| Compound | Symmetry | Functional | Electronic permittivity in HSE06 | lab value |
|---|---|---|---|---|
| BaSn3S4 | R3 | HSE06, on the structure from r2SCAN+rVV10 | 7.30 | - |
| zinc tantalate | #146 | HSE06, on the structure from r2SCANh | 4.54 | - |
| RbNa(N3)2 | Pnma | HSE06, on the structure from r2SCAN+rVV10 | 2.18 | - |
| MnRhZr<sub>2</sub>Te<sub>2</sub> | #115 | HSE06, on the structure from r2SCAN+rVV10 | 17.80 | - |
| 1T'''-moly disulfide | #157 | HSE06, on the structure from r2SCAN+rVV10 | 16.17 | MoS2 (2H, P63/mmc): electronic permittivity = 6.25 (single crystal, along c, 298 K, infrared reflectance) |
| Zn3Ti4Mo3O20 | P2/c | HSE06, on the structure from r2SCANh | 5.30 | - |
| 3C-carborundum | #216 | HSE06, on the structure from r2SCANh | 6.37 | electronic permittivity = 6.52 (3C, index squared extrapolated to zero photon energy, refractive index extrapolation) |
| Mg<sub>3</sub>Al<sub>2</sub>Si<sub>3</sub>O<sub>12</sub> | #230 | HSE06, on the structure from r2SCAN | 2.88 | - |